NaV<sub>3</sub>O<sub>7</sub> in Pnma by HSE06 => theoretical electronic band gap 1.56 eV
KC3O5N4H in P21/c by r²SCAN => formation energy -0.35 eV/atom
MgAlON in Pca2<sub>1</sub> by r²SCAN => theoretical electronic band gap 3.57 eV
ZnInSbSe in R3m by r²SCAN+rVV10 => magnetic moment 0.00 μB per atom